Calculated properties

LAK on r2SCAN geometries predicts that an O atom (bonded to 3 In and 1 Zn; to 2 In and 1 Zn without the defect; 3.29 Å from the defect) at interstitial H (charge -1; as H on metal; nearest metals Zn at 1.6 Å, In at 2.0 Å, Ga at 2.9 Å, Ga at 3.1 Å and In at 3.3 Å) in a-InGaZnO4 at a low density of 5.24 g/cm³ (remark: such values missed their lab check; a learned potential made the glass; usually not the lowest form at this charge) has a quadrupole coupling C_Q of ¹⁷O of -3.07 MHz.